Formula  Space group  Theory  Remark  Mean electronic relative permittivity  Long-wavelength refractive index (mean over directions)
orthorhombic Cs2SeS2  Cmc2_1  N12  doubtful  3.985  1.996
orthorhombic BaPb3Se4  Cmmm  DFT (LDA)  doubtful  15.19  3.897